First-principles data

The (11-20) surface of Ge3C [P3m1] (3.6 Å film) was studied in vdW-DF-cx, where its conduction band minimum below the vacuum level equals 4.15 eV. Within r2SCAN+rVV10, PtSe2O5 [C2/c] (remark: doubtful: it includes the strain energy of another functional's geometry) is found to have a formation enthalpy of -0.68 eV per atom. The (001) surface of TiWO4 [P-421m] (11.6 Å film) was studied in DFT (PBE), where its mean distance to the closest neighbouring atom equals 1.929 Å, its vertical distance between the film's topmost and bottommost nuclei equals 10.33 Å and its smallest interatomic separation equals 1.889 Å. Within HSE06@PBE, a free-standing 2D crystal of ordered GeSe0.5Te0.5 [P2_1/m] (2-layer-thick film) (remark: doubtful: the cells may differ in a second way, such as a distortion that only some of them made, so their differences needn't come from the stated change) is found to have a calculated E_g of 0.64 eV. Within PBE+D3(BJ), a sheet of CuSnO2 [P4mm] (1 layer) (remark: doubtful) is found to have a density of electronic states g(E) within roughly 0.2 eV on either side of the Fermi level of 0.235 states/eV per atom. B1 ZrN was studied in DFT (PBE), where its density of electronic states g(E) within roughly 0.4 eV on either side of the Fermi level equals 0.318 states/eV per atom. Within DFT (PBE), ordered Pt2Ge0.25Si0.75 [Pm] is found to have a ρ_calc of 15.59 g/cc, a mean distance to the closest neighbouring atom of 2.404 Å, a lattice constant a of 6.520 Å, a b-axis length of 3.702 Å, a lattice parameter c of 7.576 Å and a lattice parameter β (conventional cell) of 90.49 °. Within DFT (PBE), SrCuNiAs2 [I-4m2] is found to have a density of electronic states g(E) within roughly 0.4 eV on either side of the Fermi level of 0.491 states/eV per atom.